compound; space group; system; functional; remark; electron affinity χ [eV]
Cs2TeCl4Br2; I4/mmm; (100) surface, 7.5 Å film; DFT-r2SCAN; -; 3.72
Y2NiZnO6(11-20) slab; #148; 8.1 Å thick film; DFT-HSE06; -; 5.37
Bi2STeI2; -; atomically thin sheet; AM05; doubtful; 4.56
CrPS3Te; C2/m; sheet, 1 layer; rVV10; -; 5.42
Na2HgSnSe4(100) slab; #82; 10.1 Å thick film; AM05; -; 3.42
ordered W0.5Mo0.5O3; #6; atomically thin sheet, number of layers: 2; DFT (LDA); doubtful; 8.30
LiF2H(10-10) slab; #166; 5.2 Å thick film; vdW-DF2; -; 2.73
Li4BaBi2(10-10) slab; #166; 5.6 Å thick film; DFT-r2SCAN; doubtful: the cells may differ in a second way, such as a distortion that only some of them made, so their differences needn't come from the stated change; 2.34